Simulation summary

[DFT-PBEsol] AlRu (space group Pm-3m), Ga randomly substituted for Al, defect-to-lattice-site ratio 25.0:100, corresponding to 50% of the aluminum positions: d_min(Al–Al) = 2.94 Å, minimum Al–Ga nearest-neighbor distance = 2.95 Å, minimum Al–Ru nearest-neighbor distance = 2.56 Å, d_min(Ga–Ga) = 2.97 Å, minimum Ga–Ru nearest-neighbor distance = 2.55 Å, d_min(Ru–Ru) = 2.93 Å